Simulation summary

formula  system  method  remark  log10 of the rate of crossing the barrier in s⁻¹ (from the gas at 1 Torr, per free site, 350 °C)  log10 of the rate constant of crossing the barrier in s⁻¹ (from the adsorbed state, 150 °C)  log10 of the rate constant of crossing the barrier in s⁻¹ (from the adsorbed state, 250 °C)  log10 of the rate constant of crossing the barrier in s⁻¹ (from the adsorbed state, 350 °C)
α-AlF3(01-12) with a single AlF3 ad-unit  ligand transfer F* + SnCl4 → Cl* + SnFCl3, which hands Cl to the added Al atom (originally bonded to 5 F), 1.92 nm² slab cell  transition-state theory on r2SCAN+rVV10  this method missed its lab check on barriers; a lower path may exist; the products lie above the transition state  -3.2  -9.9  -5.4  -2.4